Simulation summary

Compound, Space group, Case, Method, Remark, Result, experimental value
Mn3Fe5Co, No. 44, -, PET-OMat-S (machine-learned potential), -, mean atomic volume 11.3 A^3/atom, -
Tl2CdGeS4 (0 0 1), No. 121, 6.5 Å thick film, LDA, -, ionisation energy 5.59 eV, -
Pd5InGe, No. 123, -, optPBE-vdW, -, DOS within ~0.4 eV of E_F 0.396 states/eV per atom, -
TiTaSn, -, "(001) slab, thickness ≈ 7 Å, Pb substituted for the outermost Sn", vdW-DF2, -, work function φ 4.16 eV, -
MgAu5Al, No. 123, "neutral Au_Mg defect, pure-element reservoirs, 28-atom supercell", r²SCAN, doubtful, E_f 1.72 eV, -
Ir6Zn5Ge, No. 65, -, r²SCAN, -, mean atomic volume 13.6 A^3/atom, -
Ag2CuPS4, No. 82, -, PBEsol, -, mean atomic volume 19.4 A^3/atom, -
rutile vanadium(IV) oxide, No. 136, -, r²SCAN, -, lattice parameter a 4.540 angstrom; unit-cell parameter c 2.831 angstrom; density 4.721 g/cm^3; mean NN distance 1.910 angstrom; shortest interatomic distance 1.910 angstrom, "a = 4.55, c = 2.86 Å (R), density = 4.65 g/cm³ (tetragonal, theoretical density)"
BaZn2AlGe, I4mm, "(100) surface, 13.3 Å film", LDA, -, calculated VBM–CBM gap 0.00 eV, -
GeTe2, -, "(001) film, about 12 Å thick, with Se for the outermost Te", LDA, -, electron affinity χ 5.10 eV, -
RhPt4, I4/m, -, vdW-DF2, -, DOS within ~0.4 eV of E_F 1.836 states/eV per atom, -
Mo4ReS8Se2, No. 8, "nanosheet, 2L", r2SCAN+D3(BJ)+SOC, "doubtful: the average over energy may be far from the value at the Fermi level itself, and can even change the other way", DOS within ~0.2 eV of E_F 0.465 states/eV per atom, -
In3Ga2P4Sb, No. 160, -, PBEsol, -, mean atomic volume 24.9 A^3/atom, -
Ba4Ca3Mg, No. 123, "neutral H_i defect, pure-element reservoirs, 32-atom supercell", MACE-MPA-0 (machine-learned potential), doubtful: it relaxed to a cell whose proportions differ from the given one's by over 8%, E_f -0.78 eV, -
In2SiS2Se, No. 2, "nanosheet, 1 monolayer", LDA, doubtful: it includes the strain energy of another functional's geometry, enthalpy of formation -0.40 eV/atom, -
NbV2Cr21, No. 12, -, PBEsol, -, longitudinal sound velocity v_l (polycrystalline) 7.428 km/s; isotropic aggregate V_S 3.926 km/s; θ_D from elastic constants 578.3 K, -
PuOsB4 (0 1 0), No. 65, 14.1 Å thick film, PBEsol, not the ground state, DOS within ~0.2 eV of E_F 1.048 states/eV per atom; degree of spin polarisation around E_F 76.51 %; largest single-site spin moment (m_max) 4.315 μ_B, -
CaNiIn2, -, "(001) slab, thickness ≈ 8 Å, Al substituted for the outermost In", PBEsol, -, calculated VBM–CBM gap 0.00 eV, -
Tl2WCl4Br2, No. 12, -, HSEsol, "doubtful: the run may have ended in a false, metastable or unconverged electronic or spin state", DOS within ~0.2 eV of E_F 0.710 states/eV per atom, -
LaBiO2Se (0 1 0), No. 11, 8.1 Å thick film, HSE12s, -, calculated E_g^dir 3.126 eV, -
Sc3Pt2Al (1 0 0), No. 71, 7.1 Å thick film, HISS+SOC, doubtful: it includes the strain energy of another functional's geometry, E_surf 1.49 J/m², -
Fe3GaSi2, P6/mmm, -, LDA, -, calculated VBM–CBM gap 0.00 eV, -
La2CuZnSi2, No. 187, "neutral v_Si defect (next to 3 Zn), pure-element reservoirs, 24-atom supercell", MACE-MPA-0 (machine-learned potential), -, E_f 2.36 eV, -
Cd4Zn3S6Se, No. 160, "neutral Cd_i defect, 42-site supercell", HSE06, -, calculated largest eigenvalue gap in the neighborhood of the Fermi level 1.658 eV; calculated E_LUMO − E_HOMO 1.658 eV, -
Ca6Pd2Ge, P31m, -, PBEsol, -, DOS within ~0.4 eV of E_F 0.611 states/eV per atom, -
AlIn3N4, Pm-3m, -, RPA@r2SCAN, -, enthalpy of formation -0.10 eV/atom, -
MgCdZn2O4, No. 82, "As_O defect, site fraction 1/16", HSE06, doubtful, calculated largest eigenvalue gap in the neighborhood of the Fermi level 0.452 eV; total spin moment m_s of the cell 1 μ_B; largest single-site spin moment (m_max) 0.353 μ_B, -
MoPt2Cu (1 1 0), No. 123, 3.9 Å thick film, r²SCAN, -, mean NN distance 2.591 angstrom; z_max − z_min of the slab's atomic positions 1.970 angstrom; shortest interatomic distance 2.547 angstrom, -
Hg3Zn5S7Se, No. 156, -, HSE06, -, calculated largest eigenvalue gap in the neighborhood of the Fermi level 1.367 eV; calculated E_LUMO − E_HOMO 1.367 eV, -
W3Mo, I4/mmm, "neutral W vacancy (site 3 of 3), 32-atom cell", LDA, -, DOS within ~0.4 eV of E_F 0.550 states/eV per atom, -
D011 nickel trialuminide, -, "Hg_Al defect (3-fold site), site fraction 1/24", PET-MAD-S 1.6 (machine-learned potential), -, substitution energy E_sub 1.12 eV, -
TaWMo3 (0 1 0), No. 8, 4.5 Å thick film, PBEsol, -, E_surf 3.11 J/m², -